Formula	Case	Theory	Remark	Thermodynamic charge transition level ε(+1/0) referenced to the Si<sub>0.25</sub>Ge<sub>0.75</sub> valence band maximum [eV]	Thermodynamic transition level (+1/0), energy below the conduction band edge of Si<sub>0.25</sub>Ge<sub>0.75</sub> [eV]	(+1/0) charge transition level above the a-SiO<sub>2</sub> VBM [eV]	E<sub>c</sub> − E(+1/0), amorphous SiO<sub>2</sub> [eV]	Thermodynamic charge transition level ε(-2/-3) referenced to the Si<sub>0.25</sub>Ge<sub>0.75</sub> valence band maximum [eV]	Thermodynamic transition level (-2/-3), energy below the conduction band edge of Si<sub>0.25</sub>Ge<sub>0.75</sub> [eV]
Ge vacancy near the relaxed Si<sub>0.25</sub>Ge<sub>0.75</sub>(001)/SiO<sub>2</sub> interface	3.3 Å into Si<sub>0.25</sub>Ge<sub>0.75</sub> from interface no. 2, site having 3 Ge and 1 Si atoms as bonding partners	hybrid DFT (HSE06)	one site in one model; one charge is only metastable; a nearby site is lower; a lower state of another sort isn't counted; this method missed its lab check	-0.25	1.08	4.13	3.34	1.14	-0.31